{"compound": "decomposition step of surface-bound cyclic C(CH2CH3)CH2CH2CH2CH2CH2 to cyclic C(CH2CH3)CH2CH2CH2CH2CH plus adsorbed H on Ru(0001)", "method": "r2SCAN+rVV10//rev-vdW-DF2", "remark": "not checked against measurements", "reaction energy (each species adsorbed separately) [eV]": -0.72}
{"compound": "step MoCl5* + B* → MoCl4* + BCl* on Mo(110) with a preadsorbed B coverage of 23.2 nm⁻²", "system": "1.12 nm² cell", "method": "RPBE//rev-vdW-DF2", "remark": "this method puts whole depositions too far uphill; an adsorbed state may be short-lived", "reaction energy (each species adsorbed separately) [eV]": -2.36}
{"compound": "non-crystalline SiO2 with 4.1 surface OH groups per square nanometer", "system": "reaction O-H* + HfCl4 → O-HfCl3* + HCl at a full inhibitor layer of butanoic acid (bound by nPrCOOH + OH* → C4H7O2* + H2O; 3.4 per nm²), less one molecule per cell,, 1.45 nm² cell", "method": "r2SCAN+rVV10", "remark": "not checked against measurements; one patch of a glass that a learned potential made; the slab has a lower form", "reaction energy (from the separated reactants to the adsorbed products) [eV]": -1.18}